HSE06 on r2SCAN geometries gives an O atom (bonded to 2 In and 2 Ga; to 1 In and 2 Ga without the defect; 3.53 Å from the defect) at an O vacancy (charge +2; the missing O was bonded to 2 In, 1 Ga and 1 Zn; nearest metals In at 2.0 Å, Zn at 2.1 Å, Ga at 2.3 Å, In at 2.8 Å and In at 2.8 Å) in amorphous InGaZnO₄ quenched at 3 K/ps (remark: such values missed their lab check; a learned potential made the glass; includes a lasting rearrangement of the glass) a ¹⁷O quadrupole coupling constant (C_Q) of -2.52 MHz.